Calculations on Ta$_5$Pt (Cmmm) with MACE-MPA-0 (machine-learned potential) yield a Voigt–Reuss–Hill shear modulus of 61.54 GPa, a VRH-averaged elastic modulus E of 169.1 GPa, a Voigt-Reuss-Hill Poisson ratio ν$_{VRH}$ of 0.374, an isotropic aggregate V$_P$ of 4.231 km s⁻¹, a transverse elastic wave velocity in the polycrystal of 1.897 km s⁻¹ and a Debye temperature Θ$_D$ from the average sound velocity of 244.0 K.

Calculations on MnNb$_5$Ge$_2$ (P$\bar{4}$m2) with PET-OMat-S (machine-learned potential) yield a Voigt–Reuss–Hill shear modulus of 72.11 GPa, a VRH-averaged elastic modulus E of 188.6 GPa, a Γ-point frequency of the computational cell's topmost phonon branch of 266.4 cm-1, a mixing enthalpy with respect to Pm$\bar{3}$n Mn$_3$Ge and Pm$\bar{3}$n Nb$_3$Ge of 30.58 meV/atom, a Voigt-Reuss-Hill Poisson ratio ν$_{VRH}$ of 0.308 and an isotropic aggregate V$_P$ of 5.547 km s⁻¹.

Calculations on Ru$_2$SnPb$_3$ (Fmm2) with SevenNet-l3i5 (machine-learned potential) yield a Voigt–Reuss–Hill shear modulus of 18.71 GPa, a VRH-averaged elastic modulus E of 52.44 GPa, a Γ-point frequency of the computational cell's topmost phonon branch of 178.5 cm-1, a mixing enthalpy with respect to I4/mcm RuSn$_2$ and I4/mcm RuPb$_2$ of -7.883 meV/atom, a Voigt-Reuss-Hill Poisson ratio ν$_{VRH}$ of 0.401 and an isotropic aggregate V$_P$ of 3.103 km s⁻¹.

Calculations on MgZr$_3$Co$_2$ (P4/mmm) with EAM (force field) yield a Voigt–Reuss–Hill shear modulus of 39.67 GPa, a VRH-averaged elastic modulus E of 106.6 GPa, an elastic stiffness constant C$_{11}$ of 156.5 GPa, an elastic stiffness constant C$_{12}$ of 83.95 GPa, an elastic stiffness constant C$_{13}$ of 101.7 GPa and an elastic stiffness constant C$_{33}$ of 131.6 GPa.

With SevenNet-l3i5 (machine-learned potential), we obtain for KHfO$_3$ (C2/c) a Voigt–Reuss–Hill shear modulus of 10.61 GPa, a VRH-averaged elastic modulus E of 29.23 GPa, a Voigt-Reuss-Hill Poisson ratio ν$_{VRH}$ of 0.378, an isotropic aggregate V$_P$ of 3.247 km s⁻¹, a transverse elastic wave velocity in the polycrystal of 1.439 km s⁻¹ and a Debye temperature Θ$_D$ from the average sound velocity of 187.3 K.

Calculations on Cd2ZnHgSe2Te2 (Cm) with Stillinger-Weber (force field) yield a Voigt–Reuss–Hill shear modulus of 20.67 GPa, a VRH-averaged elastic modulus E of 54.40 GPa, a Γ-point frequency of the computational cell's topmost phonon branch of 290.4 cm-1, a mixing enthalpy with respect to R3m CdZnSeTe and R3m CdHgSeTe of -0.532 meV/atom, a Voigt-Reuss-Hill Poisson ratio ν$_{VRH}$ of 0.316 and an isotropic aggregate V$_P$ of 3.467 km s⁻¹.

With EAM (force field), we obtain for Ti$_8$CoNi$_3$ (C2/m) a Voigt–Reuss–Hill shear modulus of 35.87 GPa, a VRH-averaged elastic modulus E of 97.72 GPa, a Γ-point frequency of the computational cell's topmost phonon branch of 301.5 cm-1, a mixing enthalpy with respect to I4/mmm Ti$_2$Co and I4/mmm Ti$_2$Ni of 0.059 meV/atom, a Voigt-Reuss-Hill Poisson ratio ν$_{VRH}$ of 0.362 and an isotropic aggregate V$_P$ of 5.460 km s⁻¹.

With MEAM (force field), we obtain for MnFeCo$_{20}$Ni$_2$ (Amm2) a Voigt–Reuss–Hill shear modulus of 84.39 GPa, a VRH-averaged elastic modulus E of 222.2 GPa, a Γ-point frequency of the computational cell's topmost phonon branch of 310.0 cm-1, a mixing enthalpy with respect to Pmm2 FeCo$_{10}$Ni and Pmm2 MnCo$_{10}$Ni of -2.045 meV/atom, a Voigt-Reuss-Hill Poisson ratio ν$_{VRH}$ of 0.317 and an isotropic aggregate V$_P$ of 5.990 km s⁻¹.

Calculations on SnGe3C (Cm) with PET-OMAD-S (machine-learned potential) yield a Voigt–Reuss–Hill shear modulus of 39.79 GPa, a VRH-averaged elastic modulus E of 102.7 GPa, a Γ-point frequency of the computational cell's topmost phonon branch of 593.7 cm-1, a Voigt-Reuss-Hill Poisson ratio ν$_{VRH}$ of 0.291, an empirical Vickers hardness estimate of 6.008 GPa and an isotropic aggregate V$_P$ of 4.776 km s⁻¹.

Calculations on Po$_2$Bi$_2$S (R$\bar{3}$m) with DFT-LDA yield a Voigt–Reuss–Hill shear modulus of 23.78 GPa, a VRH-averaged elastic modulus E of 60.87 GPa, an elastic stiffness constant C$_{11}$ of 87.91 GPa, an elastic stiffness constant C$_{12}$ of 26.80 GPa, an elastic stiffness constant C$_{13}$ of 33.34 GPa and an elastic stiffness constant C$_{33}$ of 57.49 GPa.

With SevenNet-0 (machine-learned potential), we obtain for Pu$_4$As$_3$P (Pm$\bar{3}$m) a Voigt–Reuss–Hill shear modulus of 32.49 GPa, a VRH-averaged elastic modulus E of 84.97 GPa, a Γ-point frequency of the computational cell's topmost phonon branch of 172.3 cm-1, a mixing enthalpy with respect to Fm$\bar{3}$m PuAs and Fm$\bar{3}$m PuP of 35.74 meV/atom, a Voigt-Reuss-Hill Poisson ratio ν$_{VRH}$ of 0.308 and an isotropic aggregate V$_P$ of 3.358 km s⁻¹.

Calculations on MgSc4C2S (P-6m2) with PET-OMat-S (machine-learned potential) yield a Voigt–Reuss–Hill shear modulus of 37.61 GPa, a VRH-averaged elastic modulus E of 96.19 GPa, an elastic stiffness constant C$_{11}$ of 172.1 GPa, an elastic stiffness constant C$_{12}$ of 46.79 GPa, an elastic stiffness constant C$_{13}$ of 23.52 GPa and an elastic stiffness constant C$_{33}$ of 131.1 GPa.

Calculations on Rb2RuCl5Br (I4mm) with SevenNet-0 (machine-learned potential) yield a Voigt–Reuss–Hill shear modulus of 3.40 GPa, a VRH-averaged elastic modulus E of 9.19 GPa, an elastic stiffness constant C$_{11}$ of 14.53 GPa, an elastic stiffness constant C$_{12}$ of 6.83 GPa, an elastic stiffness constant C$_{13}$ of 8.63 GPa and an elastic stiffness constant C$_{33}$ of 14.61 GPa.

Calculations on Mn5B2Ge (I4/mcm) with PET-OMat-S (machine-learned potential) yield a Voigt–Reuss–Hill shear modulus of 114.4 GPa, a VRH-averaged elastic modulus E of 281.9 GPa, an elastic stiffness constant C$_{11}$ of 329.4 GPa, an elastic stiffness constant C$_{12}$ of 103.6 GPa, an elastic stiffness constant C$_{13}$ of 116.3 GPa and an elastic stiffness constant C$_{33}$ of 253.4 GPa.

With MACE-MPA-0 (machine-learned potential), we obtain for La2Co7PtSi2 (C2/m) a Voigt–Reuss–Hill shear modulus of 50.60 GPa, a VRH-averaged elastic modulus E of 134.6 GPa, a Γ-point frequency of the computational cell's topmost phonon branch of 354.6 cm-1, a mixing enthalpy with respect to Cmmm LaPt$_4$Si and Cmmm LaCo$_4$Si of -35.09 meV/atom, a Voigt-Reuss-Hill Poisson ratio ν$_{VRH}$ of 0.330 and an isotropic aggregate V$_P$ of 4.768 km s⁻¹.

Calculations on Ti2V3C4 (C2/m) with PET-OMAD-S (machine-learned potential) yield a Voigt–Reuss–Hill shear modulus of 138.6 GPa, a VRH-averaged elastic modulus E of 345.2 GPa, a Voigt-Reuss-Hill Poisson ratio ν$_{VRH}$ of 0.246, an isotropic aggregate V$_P$ of 8.690 km s⁻¹, a transverse elastic wave velocity in the polycrystal of 5.047 km s⁻¹ and a Debye temperature Θ$_D$ from the average sound velocity of 772.3 K.